DFT results

compound & space group & theory & result \\
\hline
ScNiRhSi$_3$ & I4/mmm, #139 & r²SCAN & unscreened plasma energy of free electrons 3.69 eV; least unscreened plasma energy over polarisations 2.91 eV; lowest plasmon 19.14 eV; plasmonic quality −ε1/ε2 at 633 nm 0.04; sunlight absorbed by an opaque piece 45 %; daylight through a 10 nm film 28 % \\
TiVMoAl & F-43m & r²SCAN & unscreened plasma energy of free electrons 2.52 eV; lowest plasmon 17.48 eV; sunlight absorbed by an opaque piece 41 %; daylight through a 10 nm film 18 %; mean interband ε2 from 800 to 2500 nm 47 \\
ZrTi$_2$Ir$_2$In$_3$ & Amm2, #38 & r²SCAN & unscreened plasma energy of free electrons 2.13 eV; least unscreened plasma energy over polarisations 1.63 eV; lowest plasmon 13.86 eV; plasmonic quality −ε1/ε2 at 633 nm 0.08; sunlight absorbed by an opaque piece 40 %; daylight through a 10 nm film 19 % \\
Hf$_3$Pd$_4$ & R$\bar{3}$, #148 & r²SCAN & unscreened plasma energy of free electrons 2.95 eV; least unscreened plasma energy over polarisations 2.62 eV; lowest plasmon 11.57 eV; plasmonic quality −ε1/ε2 at 633 nm 0.17; sunlight absorbed by an opaque piece 45 %; daylight through a 10 nm film 36 % \\